Task: estimate the PBEsol result for the (130) surface of SrNiIn4 (space group Cmcm) (no spin).
Answer: work function 4.02 eV

Q: What does r2SCAN give for Y2Mg3 (space group I4/mmm)?
A: The shear modulus is 28 GPa and the Young's modulus is 69 GPa.

Q: What does G0W0 with spin-orbit coupling give for AgZn₂InTe₄ (space group I4̄2m)?
A: The calculated band gap is 1.40 eV.

Task: estimate the r2SCAN result for TbS (space group Pm3̄m) (remark: 4f moments left out).
Answer: largest atomic moment 0.28 μB, magnetisation 0.16 T, size of the spin polarisation at Fermi level 13 % and lead of parallel spins over the best other order 8 meV per magnetic atom

Task: estimate the r2SCAN+rVV10 result for InNb₃O₉ (space group Pc).
Answer: change of the mean refractive index with pressure 8.47 10⁻³ per GPa, largest stress-optic coefficient 20.7 per TPa, largest acousto-optic figure of merit for longitudinal sound 44.60 10⁻¹⁵ s³/kg and largest Brillouin figure n⁷p²/ρv 1212.9 10⁻⁹ m² s/kg

Q: What does B3LYP give for BaZnO₂ (space group P3₁21)?
A: The calculated least direct gap is 4.19 eV, the calculated band gap with spin-orbit coupling is 4.17 eV, the density is 5.59 g/cm³ and the energy above competing phases is -17 meV/atom.

Q: What does r2SCAN with the coupling to phonons give for L12 ScAl₃?
A: The Sommerfeld coefficient γ in r2SCAN, with any correction for spin-orbit coupling is 3.30 mJ/(mol K²).

Task: estimate the r2SCAN result for the (110) face of Sc₃TiPd₄ (space group P4/mmm).
Answer: work function 3.64 eV